Simulation summary

1. VRe in R-3m: DFT (PBEsol) enthalpy of formation 0.05 eV atom⁻¹
2. Hf3Mo2Se9Te in P3m1: PET-MAD-S 1.6 (machine-learned potential) (remark: doubtful: it includes the strain energy of another functional's geometry) enthalpy of formation -1.04 eV atom⁻¹
3. TaHf₇ in I4/mmm: OFR2 (remark: doubtful: it includes the strain energy of another functional's geometry) enthalpy of formation 0.16 eV atom⁻¹
4. MoZr2N in Immm: DFT (PBEsol) enthalpy of formation -0.76 eV atom⁻¹
5. AuLi₄ in I4/m: r2SCAN+SOC enthalpy of formation -0.32 eV atom⁻¹
6. Sr₃PbO₄ in Pm-3m: TM enthalpy of formation -2.42 eV atom⁻¹
7. InScGe₂O₇ in C2: hybrid DFT (HSE06) (remark: doubtful: it includes the strain energy of another functional's geometry) enthalpy of formation -2.23 eV atom⁻¹
8. Hg₂MgZnSe₄ in Ama2: DFT (PBEsol) enthalpy of formation -0.56 eV atom⁻¹
9. ordered Ge₀.₂₅Si₀.₇₅ in Pmmn: hybrid DFT (HSE06) (remark: doubtful: it includes the strain energy of another functional's geometry) enthalpy of formation 0.01 eV atom⁻¹
10. Sc₅Rh₄Pd in P4/mmm: DFT (r2SCAN) enthalpy of formation -1.05 eV atom⁻¹
11. Fr₂KInCl₆ in Fm-3m: DFT (r2SCAN) enthalpy of formation -1.96 eV atom⁻¹
12. TlAlPo2 in I4/mcm: PET-MAD-S 1.6 (machine-learned potential) enthalpy of formation -0.37 eV atom⁻¹
13. ordered HgSe₀.₁₂₅Te₀.₈₇₅ in Pmm2: SCAN+rVV10 enthalpy of formation -0.14 eV atom⁻¹
14. Sr₄Ga₃Ge in Pmm2: vdW-DF2 (remark: doubtful: it includes the strain energy of another functional's geometry) enthalpy of formation -0.56 eV atom⁻¹
15. LaDyNi₄Ga₂ in P-6m2: DFT (r2SCAN) enthalpy of formation -0.44 eV atom⁻¹
16. CuZnHgBTe₄ in I-4: DFT (PBEsol) enthalpy of formation -0.02 eV atom⁻¹